Computed values

At the DFT (PBEsol) level, intermetallic TaIr₂Ga (P4/mmm, No. 123) shows a mean density of states in a window of roughly ±0.2 eV centred on EF of 0.389 states/eV per atom, an average Fermi velocity of 7.545 10⁵ m/s, a Voigt–Reuss–Hill shear modulus of 124.5 GPa, an isotropic Young's modulus in the Voigt–Reuss–Hill (VRH) scheme of 324.3 GPa, an elastic stiffness coefficient c11 of 466.5 GPa and an elastic stiffness coefficient c12 of 154.8 GPa.
At the HSE12s level, Ti₄AlO₂S (P6̄m2, No. 187) shows a mean density of states in a window of roughly ±0.2 eV centred on EF of 0.402 states/eV per atom, a Voigt–Reuss–Hill shear modulus of 120.5 GPa, an isotropic Young's modulus in the Voigt–Reuss–Hill (VRH) scheme of 297.8 GPa, an elastic stiffness coefficient c11 of 322.2 GPa, an elastic stiffness coefficient c12 of 106.2 GPa and an elastic stiffness coefficient c13 of 124.3 GPa.
According to DFT (PBEsol), Nb₂CuCS₂ (P3m1, No. 156) ((112̄0) in-plane biaxial strain of -1.5%) has a mean density of states in a window of roughly ±0.2 eV centred on EF of 0.270 states/eV per atom, a strain energy of 6.889 meV atom⁻¹ and a mean in-plane normal stress in the tension-positive convention of -5.175 GPa.
At the DFT-LDA level, TlPd5As (P4/mmm) shows a mean density of states in a window of roughly ±0.2 eV centred on EF of 0.159 states/eV per atom.
According to revTPSS, A15 V₃Au has a mean density of states in a window of roughly ±0.2 eV centred on EF of 1.742 states/eV per atom.
At the WC level, intermetallic PtAl₃ (P3̄m1, No. 164) (fixed CuAl₃ cell) shows a mean density of states in a window of roughly ±0.2 eV centred on EF of 0.383 states/eV per atom and an average Fermi velocity of 7.807 10⁵ m/s.
At the DFT-LDA level, intermetallic Sc₃Co₂Ga (P4/mmm, No. 123) (uniaxial strain ∥ [001]: -3.6%, transverse dimensions constant) shows a mean density of states in a window of roughly ±0.2 eV centred on EF of 0.630 states/eV per atom, a spin polarization P close to the Fermi level of 5.86 % and a largest on-site spin moment of 0.273 Bohr magnetons.
At the vdW-DF3-opt2 level, the hafnium aluminum silicide Hf₂AlSi₂ (Immm, No. 71) ((010) in-plane biaxial strain of +0.8%) shows a mean density of states in a window of roughly ±0.2 eV centred on EF of 0.414 states/eV per atom.